Computed values

r²SCAN predicts that magnesium hexafluorotitanate in R-3 has a minimum Ti–F interatomic distance of 1.87 Å and a minimum Mg–F interatomic distance of 1.98 Å. r²SCAN gives Ti3TaN in Pm-3m a minimum Ti–N interatomic distance of 2.08 Å and a minimum Ti–Ta interatomic distance of 2.94 Å. r²SCAN predicts that YHf2ZrN4 in Imma has a minimum Hf–N interatomic distance of 2.24 Å, a minimum Zr–N interatomic distance of 2.35 Å and a minimum Y–N interatomic distance of 2.38 Å. r²SCAN gives TiNb3B4 in Pmm2 a NN B–B separation of 1.86 Å, a minimum Ti–B interatomic distance of 2.39 Å and a minimum Nb–B interatomic distance of 2.40 Å. r²SCAN+rVV10 gives CaAtBr in C2/m a minimum Ca–Br interatomic distance of 2.90 Å and a minimum Ca–At interatomic distance of 3.21 Å. r²SCAN predicts that CsK2 in P6_3/mmc has a NN K–K separation of 4.55 Å and a minimum Cs–K interatomic distance of 5.40 Å. r²SCAN gives Gd4BC2Br3 in P2_1/m a minimum B–C interatomic distance of 1.57 Å, a minimum Gd–C interatomic distance of 2.41 Å and a minimum Gd–Br interatomic distance of 2.92 Å. r²SCAN gives Ti8WBi2 in C2/m a minimum Ti–W interatomic distance of 2.47 Å, a NN Ti–Ti separation of 2.67 Å and a minimum Ti–Bi interatomic distance of 2.91 Å. r²SCAN gives Zr3NiPt2ZnGa2 in Amm2 a minimum Ni–Ga interatomic distance of 2.47 Å, a minimum Ni–Zn interatomic distance of 2.53 Å, a minimum Pt–Ga interatomic distance of 2.71 Å and a minimum Zr–Pt interatomic distance of 2.79 Å. r²SCAN+rVV10 predicts that KFePuS3 in P2_1/m has a minimum Fe–S interatomic distance of 2.28 Å, a minimum Pu–S interatomic distance of 2.74 Å and a minimum K–S interatomic distance of 3.18 Å. r²SCAN gives CaSnS3 in Pnma a minimum Sn–S interatomic distance of 2.46 Å and a minimum Ca–S interatomic distance of 2.94 Å. r²SCAN+rVV10 gives gamma-CsPbI3 in Pnma a minimum Pb–I interatomic distance of 3.19 Å and a minimum Cs–I interatomic distance of 3.83 Å. r²SCAN+rVV10 predicts that Ba2MnTeSe2 in Pnma has a minimum Mn–Se interatomic distance of 2.50 Å, a minimum Mn–Te interatomic distance of 2.72 Å and a minimum Ba–Se interatomic distance of 3.26 Å. r²SCAN+rVV10 predicts that CsAgAcBr5 in C2/c has a minimum Ag–Br interatomic distance of 2.69 Å, a minimum Ac–Br interatomic distance of 3.01 Å and a minimum Cs–Br interatomic distance of 3.52 Å. r²SCAN gives Cu3Zn in I4/mmm a NN Cu–Cu separation of 2.56 Å and a minimum Cu–Zn interatomic distance of 2.56 Å. r²SCAN+U predicts that CH3CeO7S in P41 has a minimum H–O interatomic distance of 0.97 Å, a minimum H–C interatomic distance of 1.10 Å, a minimum C–O interatomic distance of 1.26 Å, a minimum S–O interatomic distance of 1.47 Å and a minimum Ce–O interatomic distance of 2.40 Å.